Computed values

crystal	symmetry	functional	density [g/cm³]	cohesive energy [eV/atom]	states at Fermi level [per eV per atom]
Hg₁₅Se₂	P3̄m1, trigonal	r2SCAN+rVV10	11.46	0.98	0.23